Crystal	System	Method	Remark	Result
am-InGaZnO$_4$	O atom (bonded to 2 In and 2 Ga at 1.97 to 2.22 Å), no defects, quench #8	r2SCAN with semicore states	such values missed their lab check; a learned potential made the glass	¹⁷O quadrupolar coupling constant C_Q 2.01 MHz
In-Ga-Zn oxide (amorphous, 2:2:1 metal atomic ratio)	O atom (neighbours Zn at 1.86 Å (which has 4 O), Zn at 1.86 Å (5 O), In at 2.07 Å (6 O); 2.75 Å from the defect) at interstitial H (charge -1; as H on metal; nearest metals Zn at 1.6 Å, In at 1.9 Å, In at 3.0 Å, Zn at 3.3 Å and Zn at 3.3 Å)	r²SCAN	such values missed their lab check; a learned potential made the glass; usually not the lowest form at this charge; includes a lasting rearrangement of the glass	¹⁷O quadrupolar coupling constant C_Q 4.40 MHz; electric-field-gradient (EFG) asymmetry η 0.49